Simulation summary

CPNCl2 (P21); r2SCAN+D4; formation energy -0.12 eV per atom
tetragonal Pt2BeI (P4/nmm); r2SCAN+rVV10; formation energy -0.33 eV per atom
cubic Sc4RhPt6Ga6 (Im-3m); DFT-r2SCAN; formation energy -1.07 eV per atom
BeV4O8 (F-43m); r2SCAN+U; formation energy -2.44 eV per atom
rhombohedral NbNI (R-3m); r2SCAN+rVV10; formation energy -0.90 eV per atom
orthorhombic lead hexafluorozirconate (PbZrF6) (Cmme); DFT-r2SCAN; formation energy -3.53 eV per atom
NiTeO4 (P21/c); r2SCAN+U+rVV10; formation energy -1.22 eV per atom
monoclinic Li2PtS2 (C2/m); r2SCAN+D4; formation energy -1.06 eV per atom
La5CAs3 (P63/mcm); DFT-r2SCAN; formation energy -1.23 eV per atom
tetragonal CsAlTi2O6 (I41/a); r2SCAN+rVV10; formation energy -3.14 eV per atom
tetragonal Cs3CoBr5 (I4/mcm); DFT-PBE; formation energy -1.37 eV per atom
CuNi(CN2)2 (P21/c); r2SCAN+rVV10; formation energy 0.14 eV per atom
trigonal Rb2Pt7 (P-3m1); DFT-r2SCAN; formation energy 0.18 eV per atom
(NS2F2)(BF4) (Imm2); r2SCAN+D4; formation energy -1.79 eV per atom
trigonal K2Pb2BiSb (P3m1); DFT-r2SCAN; formation energy -0.40 eV per atom
orthorhombic uranium trioxide (UO3) (Pmmm); DFT-r2SCAN; formation energy -3.20 eV per atom [expt.: UO3 (α): formation enthalpy -291.8 kcal/mol (298 K, solution calorimetry)]